Ta (110) on a hexagonal CuI (10-10) substrate
functional: r2SCAN+rVV10 with HSE06 band edges
remark: this method failed a lab check: a barrier's change between two metals on one substrate
Schottky barrier to the conduction band: 2.07 eV
Schottky barrier to the valence band: 0.521 eV

Co$_2$Si (100) on a CaGeN$_2$ (100) substrate
functional: r2SCAN+rVV10 with HSE06 band edges
remark: this method failed a lab check: a barrier's change between two metals on one substrate
Schottky barrier to the conduction band: 2.33 eV
Schottky barrier to the valence band: 1.68 eV